Simulation summary

Formula & Symmetry & System & Functional & Result \\
\hline
Gd$_2$Ni$_3$B$_6$ & Cmmm & - & DFT (r2SCAN) & ρ$_{calc}$ 7.87 g/cc; ΔE vs. competing phases 23 meV per atom; cohesive energy per atom 5.94 eV/atom; N(E$_F$) 0.26 per eV per atom \\
BaZn$_2$ & Imma & - & r²SCAN+rVV10 & ρ$_{calc}$ 5.92 g/cc; ΔE vs. competing phases 21 meV per atom; cohesive energy per atom 2.07 eV/atom; N(E$_F$) 0.54 per eV per atom \\
ZrIrBe & Pnma & - & DFT (r2SCAN) & ρ$_{calc}$ 10.92 g/cc; ΔE vs. competing phases 48 meV per atom; cohesive energy per atom 6.33 eV/atom; N(E$_F$) 0.59 per eV per atom \\
TaPt$_3$ & Pmmn & - & DFT (r2SCAN) & ρ$_{calc}$ 20.40 g/cc; ΔE vs. competing phases -87 meV per atom; cohesive energy per atom 7.01 eV/atom; N(E$_F$) 0.50 per eV per atom \\
AgPtTe$_3$ & R3m & - & optB86b-vdW & ρ$_{calc}$ 8.53 g/cc; ΔE vs. competing phases 75 meV per atom; N(E$_F$) 0.40 per eV per atom \\
CuReN$_2$ & P6$_3$/mmc & no spin & DFT (r2SCAN) & ρ$_{calc}$ 10.79 g/cc; cohesive energy per atom 5.42 eV/atom \\
SrPt2P & P6222 & - & DFT (r2SCAN) & ρ$_{calc}$ 10.64 g/cc; ΔE vs. competing phases -2 meV per atom; cohesive energy per atom 5.19 eV/atom; N(E$_F$) 0.41 per eV per atom \\
LuOCl & P4/nmm & - & optB86b-vdW & ρ$_{calc}$ 7.87 g/cc; ΔE vs. competing phases 49 meV per atom \\
AgTeS & P2/m & - & DFT (r2SCAN) & ρ$_{calc}$ 5.83 g/cc; cohesive energy per atom 2.70 eV/atom; N(E$_F$) 0.497 per eV per atom \\
CuZr$_2$Se$_4$ & Fd-3m & - & DFT (r2SCAN) & ρ$_{calc}$ 5.76 g/cc; ΔE vs. competing phases 54 meV per atom; cohesive energy per atom 4.92 eV/atom; N(E$_F$) 0.46 per eV per atom \\
Sr2MgAl3 & R-3m & - & DFT (r2SCAN) & ρ$_{calc}$ 3.09 g/cc; ΔE vs. competing phases 30 meV per atom; cohesive energy per atom 2.90 eV/atom; N(E$_F$) 0.52 per eV per atom \\
CaYC & R3m & - & r²SCAN+rVV10 & ρ$_{calc}$ 3.09 g/cc; ΔE vs. competing phases 159 meV per atom; cohesive energy per atom 4.92 eV/atom; N(E$_F$) 0.43 per eV per atom \\
RbCu$_3$Cl$_4$ & I222 & - & DFT (r2SCAN) & ρ$_{calc}$ 3.49 g/cc; ΔE vs. competing phases 31 meV per atom; cohesive energy per atom 3.20 eV/atom \\
mullite-type Bi$_2$Ga$_4$O$_9$ & - & - & DFT (r2SCAN) & ρ$_{calc}$ 7.11 g/cc; cohesive energy per atom 4.57 eV/atom \\
LiAg$_2$AlF$_6$ & Fm-3m & - & DFT (r2SCAN) & ρ$_{calc}$ 5.45 g/cc; ΔE vs. competing phases -12 meV per atom; cohesive energy per atom 4.30 eV/atom \\
YMgAg & P-62m & - & DFT (r2SCAN) & ρ$_{calc}$ 5.21 g/cc; ΔE vs. competing phases -23 meV per atom; cohesive energy per atom 3.19 eV/atom; N(E$_F$) 0.80 per eV per atom \\